Al2Sc (space group Fd-3m), interstitial N next to a vacancy of Sc | RPBE (remark: not checked against measurements; only metastable, as the same atoms are lower as a pair) | formation energy relative to that of N's most stable site (extreme Al-rich limit, where a native defect costs no energy) 1.04 eV | formation energy relative to that of N's most stable site (extreme Sc-rich limit, where a native defect costs no energy) 2.89 eV | formation energy relative to that of N's most stable site (chemical potentials midway between their two extremes) 1.96 eV
Al$_{3}$Ta (space group I4/mmm, tetragonal), N in an interstitial position neighboring the Al vacancy (N$_{i}$–V$_{Al}$), vacancy on the 4d Al site, D022 structure | RPBE (remark: not checked against measurements) | formation energy relative to that of N's most stable site (extreme Al-rich limit, where a native defect costs no energy) 2.37 eV | formation energy relative to that of N's most stable site (extreme Ta-rich limit, where a native defect costs no energy) 0.46 eV | formation energy relative to that of N's most stable site (chemical potentials midway between their two extremes) 1.03 eV
Ti$_{5}$Si$_{3}$ (space group P6$_{3}$/mcm, hexagonal), N in an interstitial position neighboring the Ti vacancy (N$_{i}$–V$_{Ti}$), vacancy on the 6g Ti site, in a hole beside the vacant site | GGA-PBEsol (remark: not checked against measurements; a lower pair with a displaced host atom isn't counted; probably only metastable against splitting into two defects) | formation energy relative to that of N's most stable site (extreme Ti-rich limit, where a native defect costs no energy) 4.55 eV | formation energy relative to that of N's most stable site (extreme Si-rich limit, where a native defect costs no energy) 3.13 eV | formation energy relative to that of N's most stable site (chemical potentials midway between their two extremes) 3.84 eV
Rh2Si (space group Pnma), off-center N on Si's site | GGA-PBEsol (remark: not checked against measurements) | formation energy relative to that of N's most stable site (extreme Si-rich limit, where a native defect costs no energy) 2.12 eV